a Si dangling bond (backed by three Si) with As in place of the Si near the interface of HfO2 on Si(001), 0.6 Å into the Si from interface 1, the upper (001) face of Si against HfO2 / HSE06 hybrid DFT (remark: one site in one model) / net spin moment (charge state 0): 0.00 μB / length of the As atom's shortest bond, to Si (charge state 0): 2.393 Å / intrinsic atomic orbital (IAO) charge of the As atom (charge state 0): -0.21 e
monoclinic HfO2(001) after amination, with bridge-bonded NH2 at 3.8 nm⁻² and bridge-bonded OH at 3.8 nm⁻², F atom (bonded to Hf of the surface; accepting an H bond from N; one of 2 alike) of reacted XeF2 (split into Xe (with no bond to the surface) and 2 × F (on Hf)), coverage 0.95 per nm² / r²SCAN ΔSCF on r²SCAN+rVV10 geometries (remark: not checked against measurements; the surface is metastable, as it has a lower form; other products may be lower) / core-level F 1s binding-energy shift (relative to F bonded to Xe in gaseous XeF2): -3.58 eV / initial-state part of the F 1s shift (relative to F bonded to Xe in gaseous XeF2): -2.52 eV / final-state (screening) part of the F 1s shift (relative to F bonded to Xe in gaseous XeF2): -1.06 eV
wurtzite ZnO (space group P63mc), complex of an Ag-for-Zn substitution and H in an interstitial position (Ag_Zn–H_i), charge +1, spin 1/2, about Cs symmetry, nucleus: Zn with 4 O at 1.94 to 2.01 Å, 3.03 Å from the atom with the most spin, mean of 2 alike / DD-PBE0 on HSE06 geometries (remark: sensitive to the k-mesh; the sign means little, as η is near 1) / quadrupole coupling eQVzz/h of ⁶⁷Zn: 9.74 MHz
Ru(0001), with a quarter layer of O in hcp hollows (2×2), recoil ejection of O from the surface, kick 50° from the outward normal at a random open azimuth to the O atom, which has 3 O-Ru bonds to the surface and is outermost, 1.01 nm² cell at 0 K, one trajectory after a recoil of 13.49 eV / r²SCAN molecular dynamics / rise of the O (at 6.48 fs): 0.51 Å / rise of the O (at 14.29 fs): 1.01 Å / rise of the O (at 25.42 fs): 1.51 Å / rise of the O (at 41.81 fs): 2.02 Å / rise of the O (at 60.58 fs): 2.50 Å
amorphous 1:4:1 indium-gallium-zinc oxide, Zn atom (bonded to 4 O; 3.59 Å from the defect) at an O vacancy (charge +2; the missing O was bonded to 1 In and 3 Ga; nearest metals Ga at 2.1 Å, Ga at 2.2 Å, Ga at 2.3 Å, In at 2.5 Å and Ga at 3.1 Å) / r2SCAN meta-GGA (remark: such values missed their lab check; a learned potential made the glass; includes a lasting rearrangement of the glass; the sign means little, as η is near 1) / quadrupole coupling C_Q of ⁶⁷Zn: 14.6 MHz / field-gradient asymmetry η: 0.95
perovskite SrHfO3 with 1 La and 1 K co-substituted on the Sr site in 8 formula units, lowest arrangement found, stress-free, space group Pm, pseudocubic axes a ≤ b ≤ c, single domain at 0 K and fixed strain / DFT-LDA (remark: the same calculation in r2SCAN+rVV10 missed its lab check) / lowest principal static permittivity: 25.2 / middle principal static permittivity: 28.0 / highest principal static permittivity: 29.6
gaseous Sc(N(CH3)2)2(NH2NH) / ωB97X-D3(BJ) / dipole moment: 2.58 D
Al7BN8 (space group Cm), Gd-for-B substitution (GdB), an ordered alloy, in the growth that favours it most, with chemical potentials relative to the elements of -1.4 eV for Gd and -0.47 eV for B / r²SCAN with HSE06 band edges (remark: the host itself is unstable; the chemical potentials are unsure; not converged with the cell's size; the guest's 4f shell is frozen; not checked against measurements) / formation energy with Fermi level at valence band top (charge 0): -0.88 eV / formation energy with Fermi level in mid gap: -0.88 eV
a-HfO2 on monolayer WSe2, Hf atom (bonded to 5 O at 1.96 to 2.16 Å; 2.2 Å from the defect's centre; 2.1 Å into the amorphous HfO2 from the interface) at an O vacancy (charge +2; 4.2 Å into the amorphous HfO2 from the interface) in a stack / HSE06 ΔSCF on HSE06+D3(BJ) geometries (remark: atoms' shifts narrowly missed their lab check; one small model of the interface; atoms move off their sites; the frozen core made Hf's shifts 21% too large in test molecules) / core-level Hf 4f binding-energy shift (relative to the mean line inside the amorphous HfO2 without the defect): 0.34 eV
Al2O3 on (0001) GaN, N atom (bonded to 4 Ga at 1.90 to 2.00 Å; 2.5 Å from the defect's centre; 1.6 Å into the GaN from the interface at the Ga face (0001) of GaN) at interstitial H (charge -1; 0.1 Å into the amorphous Al2O3 from the interface at the Ga face (0001) of GaN) in a stack / PBEsol ΔSCF on HSE06 geometries (remark: atoms' shifts narrowly missed their lab check; one small model of the interface; the glass has partly ordered) / core-level N 1s binding-energy shift (relative to the same atom without the defect): -0.90 eV / initial-state part of the N 1s shift (relative to the same atom without the defect): -0.90 eV / final-state (screening) part of the N 1s shift (relative to the same atom without the defect): 0.00 eV
BeSe(111) surface (space group F-43m), 20.9 Å slab, with a stepped cut in a cell of 7.31 × 7.31 Å at 60°, on one of the slab's two faces, for the Be atom 1.00 Å below the outermost atom / r2SCAN meta-GGA (remark: may depend on the slab's thickness) / Bader charge: 1.61 e / shortest Be-Se distance: 2.17 Å
the reaction Al(CH3)2Cl* → Al(CH3)2* + Cl* on Al/Sc-terminated Al3Sc(111) precovered with 4.3 N(CH3)2 per nm², 1.16 nm² cell / harmonic transition-state theory on r²SCAN+rVV10//rev-vdW-DF2 (remark: the same calculation in rev-vdW-DF2 missed its lab check on clean surfaces' barriers; the barrier may be far too high, as the path may not begin at the reactant's lowest pose; the surface itself rearranges; the layer rearranges into a higher form than its reference, and a lower one may exist; a lower path, on which other bonds change too, may exist; any barrier to entering the layer is left out; may be too fast, as any rise to the separated fragments isn't counted) / log10 of the reaction probability per collision from the gas (300 °C, if the layer doesn't block it): -7.5
pristine C54 TiSi2(001), O atom (bonded to Si and Ti of the surface) of reacted SO2 (split into 2 × O (on Si and Ti) and S (on Si and Ti)), coverage 0.64 per nm² / r²SCAN ΔSCF on r²SCAN+rVV10 geometries (remark: not checked against measurements; the thin slab distorts; the surface is metastable, as it has a lower form; other products may be lower) / core-level O 1s binding-energy shift (relative to O bonded to S in gaseous SO2, after adding the adsorbate-free surface's work function): -6.21 eV / initial-state part of the O 1s shift (relative to O bonded to S in gaseous SO2, after adding the adsorbate-free surface's work function): -2.17 eV / final-state (screening) part of the O 1s shift (relative to O bonded to S in gaseous SO2, after adding the adsorbate-free surface's work function): -4.04 eV
clean (2 × 1) Si(001) surface, band of the Sn-H stretch of SnH bonded to three Si (one mode per cell) at the reacting site after the step GeH4(g) → GeH3* + H* (at the two atoms of one dimer (bare Si and bare Sn)), 2.4 nm² cell / DFT (PBEsol) (remark: the product may have lower forms) / harmonic wavenumber: 1821 cm-1
initially bare Ag(111), after adsorbing 1.2 F per nm², reaction F(g) → F(surface), 0.86 nm² cell / RPBE//r²SCAN+rVV10 (remark: r2SCAN+rVV10 missed its lab check) / mean reaction energy (from zero up to this coverage): -3.21 eV
N on As's site with added H near the interface of Al2O3 on As-terminated In0.5Ga0.5As(001), 3.8 Å into the In0.5Ga0.5As from interface 1, the upper As-terminated (001) face of In0.5Ga0.5As against Al2O3 / r2SCAN meta-GGA (remark: one site in one model; one charge is only metastable; the same calculation in HSE06 missed its lab check) / transition level above valence band of In0.5Ga0.5As (+1/0): 0.45 eV